First-principles data

We ran PBEsol+SOC on monoclinic Co<sub>4</sub>Fe<sub>6</sub>NiPd (C2/m) and found that its density of states within about 0.4 eV of the Fermi level is 0.980 states/eV per atom, its largest spin moment on one atom is 2.745 μB and its largest orbital moment on one atom, in size is 0.070 μB. We ran hybrid DFT (HSE06) on cubic Ir<sub>3</sub>Mn (Pm-3m) and found that its net moment is 0.7 μB per atom. We ran HISS on rhombohedral Ba<sub>2</sub>BiO<sub>6</sub>Os (R-3) (remark: not the ground state) and found that its lowest optical phonon at the zone centre (negative if imaginary) is 33.59 cm⁻¹. We ran DFT (PBEsol) on orthorhombic HgS<sub>2</sub>Zn (Pmn2<sub>1</sub>) and found that its shear modulus (Hill average) is 23.56 GPa, its Young's modulus (Hill average) is 63.34 GPa, its Poisson's ratio (Hill average) is 0.344, its longitudinal speed of sound in a polycrystal is 3.990 km/s and its transverse speed of sound in a polycrystal is 1.945 km/s.